Calculated properties

Q: What does DD-r2SCAN give for the H(i)–Al(Hf) pair in monoclinic HfO2 (ground-state configuration in each charge state) (remark: not checked against measurements)?
A: The lowest principal value of the force dipole tensor at defect charge q = -2, Fermi level at the top of the valence band (positive when it dilates the crystal) is -13.9 eV, the middle eigenvalue of the elastic dipole tensor, charge state -2, EF at the valence band maximum (positive for lattice expansion) is 0.8 eV and the maximum principal elastic dipole, charge -2, EF − E_VBM = 0 (positive for expansion) is 5.2 eV.

Task: estimate the RPBE//r2SCAN+rVV10 result for a neutral C atom on Si's site in clean Si(001)-2×1, strained by +1.5% in its plane (cell area 2.44 nm²) (remark: r2SCAN+rVV10 missed its lab check).
Answer: segregation energy from the ninth atomic layer to the sixth atomic layer (negative if favourable) -0.06 eV

Task: estimate the RPBE on r2SCAN+rVV10 geometries result for a shorted capacitor of wurtzite AlN (0001) between O-ended IrO2(101) electrodes (8 cation planes thick, rutile IrO2 strained to fit the film, single domain) (remark: the same calculation in r2SCAN+rVV10 missed its lab check; an electrode reconstructed; an interface reacted; includes any change in the interface's bonding).
Answer: switching-induced shift of the electron injection barrier (P away from minus toward the electrode) 0.35 eV

Q: What does rev-vdW-DF2 give for W(CO)6 adsorbed on bare TiN(111), ending in Ti (coverage 1.08 per nm², intact) (remark: the same calculation in r2SCAN+rVV10 missed its lab check)?
A: The Ead (negative values indicate attraction to the surface) is -9.66 eV.

Task: estimate the HISS result for F interstitial in amorphous In-Ga-Zn-O (In:Ga:Zn = 1:3:6) (at a site where it rests at charge -1 as a fluoride ion, with F bonded to Zn at 2.06 Å, Ga at 2.17 Å, Zn at 2.19 Å, Zn at 2.37 Å, Fermi level at the conduction band minimum, against ½F2) (remark: a learned potential made the glass; not checked against measurements; one site in one model).
Answer: E^f (q = -1) -3.35 eV

Q: What does PBEsol ΔSCF on r2SCAN+rVV10 geometries give for an S atom (in F3S; bonded to 3 F, and to 2 Ru of the surface) of reacted SF4 (split into F3S (on Ru) and F (on Ru)) on uncovered (0001) face of ruthenium (surface coverage 0.99 nm⁻²) (remark: its lab check passed, but had no case like this; other products may be lower)?
A: The S 2p3/2 XPS peak position on a Fermi-referenced binding-energy scale calibrated with one measured line is 165.94 eV.

Task: estimate the r2SCAN on HSE06 geometries result for the Sb(Si)–C(Si) pair in diamond cubic Si (#227) (defect charge 0, electron spin 1/2, point symmetry close to C_3v).
Answer: total spin population on the C atoms 0.30 electrons, total spin population on the Sb atoms 0.13 electrons and total spin population on the Si atoms 0.57 electrons

Task: estimate the r2SCAN+rVV10//rev-vdW-DF2 result for the reaction IrCl* → Ir* + Cl* on Ir(111) (remark: this method puts whole depositions too far uphill).
Answer: reaction energy at infinite separation of the adsorbed species 0.85 eV

Q: What does r2SCAN+rVV10 with HSE06 band edges give for interstitial P in zinc-blende InAs (F-43m) (with the pure elements as reservoirs) (remark: a lower state may be missing; not checked against measurements)?
A: The defect formation energy at mid-gap is 2.37 eV and the favored charge state for the Fermi level at the gap center is 1 e.

Q: What does r2SCAN+rVV10 give for the reaction Si-C + NH3 → Si-NH2 + H-C of one molecule with one Si-C bond in amorphous Si40O40N18C10H14 cell representing SiOCN with 11 at.% H (for one representative 1.84 Å Si–C bond, attacked Si coordinated by 1 O and 3 C, leaving C by 2 H and 2 Si, at 105°, 109° and 114° to the breaking bond) (remark: barely checked against measurements; the glass is a bond-switching model; other bonds change too; probably about 0.2 eV too low, to judge by coupled cluster on molecules; includes the molecule's move from another atom, where it may react more easily)?
A: The activation energy relative to the molecule's lowest-energy state next to the bond is 3.15 eV.

Q: What does r2SCAN+rVV10//rev-vdW-DF2 give for H2O2 adsorbed on Rh(111) precovered with 6.0 CH3C per nm² (1.01 nm² cell) (remark: the same calculation in rev-vdW-DF2 missed its lab check on clean surfaces; the slab's lower magnetic state isn't used)?
A: The adsorption energy, with more negative values meaning stronger binding is -0.85 eV.

Q: What does binary-encounter-Bethe (BEB) theory on Hartree-Fock orbitals with an ωB97M-V threshold give for gaseous HfCl3(OSiH3) (name: trichloro(siloxo)hafnium) (remark: not checked against measurements; Hartree-Fock's electronic state may differ from DFT's)?
A: The maximum total EI cross section is 17.2 Å² and the peak position of the electron-impact ionization cross section is 74 eV.

Task: estimate the transition-state theory with Eckart tunneling on ωB97M-V//ωB97X-D3(BJ) result for the gas-phase silylation reaction Nb(CH3O)5 + Si2H6 → Nb(CH3O)4(SiH3) + SiH3OCH3 (remark: not checked against measurements).
Answer: base-10 logarithm of the limiting high-pressure rate constant k∞ in cm³ molecule⁻¹ s⁻¹ at 100 °C -26.9, base-10 logarithm of the limiting high-pressure rate constant k∞ in cm³ molecule⁻¹ s⁻¹ at 200 °C -24.5, base-10 logarithm of the limiting high-pressure rate constant k∞ in cm³ molecule⁻¹ s⁻¹ at 300 °C -23.0 and base-10 logarithm of the limiting high-pressure rate constant k∞ in cm³ molecule⁻¹ s⁻¹ at 400 °C -21.8

Task: estimate the scalar-relativistic r2SCAN result for a pair of neutral Ta and Pt atoms in vacuum (spin treatment: unrestricted, state: lowest found).
Answer: spin-squared expectation value ⟨S²⟩ at 1 Å 3.76, spin-squared expectation value ⟨S²⟩ at 1.1 Å 3.76, spin-squared expectation value ⟨S²⟩ at 1.2 Å 3.76, spin-squared expectation value ⟨S²⟩ at 1.3 Å 3.76, spin-squared expectation value ⟨S²⟩ at 1.4 Å 3.76 and spin-squared expectation value ⟨S²⟩ at 1.5 Å 1.42

Task: estimate the r2SCAN meta-GGA result for the 11 O atoms (those within 4 Å of the defect) at an O vacancy (charge +2; the missing O was bonded to 3 Ga; nearest metals Ga at 2.4 Å, Ga at 2.5 Å, Ga at 2.6 Å, Ga at 2.8 Å and Zn at 3.0 Å) in amorphous Ga-Zn oxide (Ga:Zn = 2:1) (remark: not checked against measurements; a learned potential made the glass; includes a lasting rearrangement of the glass; without the cell's charged background, about 0.2 eV higher per unit of positive charge).
Answer: mean initial-state chemical shift in O 1s binding energy with respect to the same sites in the defect-free host 0.08 eV

Q: What does RPBE on rescaled PBEsol geometries give for the step running along the [001] direction on the (110) facet of Mo (#229) (unreconstructed, monatomic height) (remark: the same calculation in r2SCAN+rVV10 missed its lab check)?
A: The ratio of this step's formation energy per unit length to that of the step along [1-11] is 1.33 and the isolated-step energy per unit length (extrapolated from terrace widths of 4.4 to 13.3 Å) is 191.1 meV/Å.

Q: What does r2SCAN meta-GGA give for C at the coincidence interface of Rh(111) with TiN(001) (most stable interstitial site, one solute atom per 1.00 nm², matched at 16:11 surface cells, rotated by 4.3°, TiN strained by 2.4% and -0.8%) (remark: not checked against measurements; an idealized interface, with no sites tried inside the TiN)?
A: The solute segregation energy, referenced to an interstitial site in bulk Rh (negative values favour segregation) is -0.53 eV.

Task: estimate the r2SCAN meta-GGA result for missing O atom with N added, near the boundary of amorphous SiO2 on amorphous InGaZnO4 (model 2) (0.5 Å from interface 1 on the amorphous InGaZnO4 side) (remark: one site in one model; the glass itself may hold the carrier; the same calculation in HSE06 missed its lab check).
Answer: Et − Ev (0/-1), a-InGaZnO4 1.05 eV

Q: What does r2SCAN+rVV10 give for butanal adsorbed on bare β-Mo2N(001) (molecular adsorption, coverage 0.69 nm⁻²) (remark: the surface is metastable, as it has a lower form)?
A: The net Bader charge of the adsorbate is -0.93 e and the adsorbate-induced work function change is -0.30 eV.

Task: estimate the transition-state theory on rev-vdW-DF2//r2SCAN+rVV10 result for butanethiol adsorbed on methylated amorphous SiO2 as a model for SiOCH, with 2.8 Si–CH3 nm⁻² and 1.4 OH nm⁻² (surface cell area 1.45 nm²) (remark: not checked against measurements; one patch of a glass that a learned potential made; the slab may have a lower form).
Answer: Ea(molecular desorption, 250 °C) in the Arrhenius rate law 0.63 eV, log10(k_des/s⁻¹) for molecular desorption at 150 °C 9.4, log10(k_des/s⁻¹) for molecular desorption at 250 °C 10.8, log10(k_des/s⁻¹) for molecular desorption at 350 °C 11.8 and log10(k_des/s⁻¹) for molecular desorption at 450 °C 12.5

Task: estimate the HSE06 on r2SCAN geometries result for an O atom (bonded to 3 In and 2 Zn; to 2 In and 2 Zn without the defect; 3.94 Å from the defect) at interstitial H (charge +1; as a hydroxyl; nearest metals Zn at 2.3 Å, In at 2.5 Å, Zn at 2.7 Å, Zn at 2.7 Å and Zn at 2.8 Å) in a-InZnO (In:Zn = 1:3) (remark: such values missed their lab check; a learned potential made the glass; includes a lasting rearrangement of the glass).
Answer: NQCC C_Q for ¹⁷O -1.45 MHz

Q: What does r2SCAN meta-GGA give for an In atom (with a share of the trapped electrons; neighbours O at 2.14, 2.18, 2.18 and 2.35 Å; nearest metal In at 2.80 Å; 4.04 Å from the defect) at interstitial H (charge -1; as a hydroxyl; nearest metals In at 2.6 Å, In at 2.7 Å, Zn at 2.8 Å, Ga at 2.8 Å and Zn at 3.2 Å) in amorphous In-Ga-Zn-O (In:Ga:Zn = 2:1:1) (remark: not checked against measurements; a learned potential made the glass; it may ionize in a larger cell; metals trap two of the electrons, and in HSE06 such forms are almost never as stable as charge +1; without the cell's charged background, about 0.2 eV higher per unit of positive charge; with the core hole its sign may differ)?
A: The initial-state ΔBE(In 1s) vs. the In mean in the defect-free film is -0.09 eV and the change in the atom's initial-state In 1s binding energy on introducing the defect is -0.39 eV.

Q: What does r2SCAN with HSE06 band edges give for a Re(Ga) center in ZnInGaO4 (zinc indium gallium oxide) (#160) (remark: an unsure finite-size correction; such peaks were too low in GaN)?
A: The PL peak position for radiative electron capture by the +3 charge state is 1.09 eV.

Task: estimate the B2GP-PLYP-D3(BJ)//ωB97X-D3(BJ) result for the SnCl3(NH3)⁺ + Cl + 2e⁻ channel in electron ionization of gaseous SnCl4(NH3) (remark: not checked against measurements).
Answer: reaction threshold energy from thermochemistry at 0 K 10.36 eV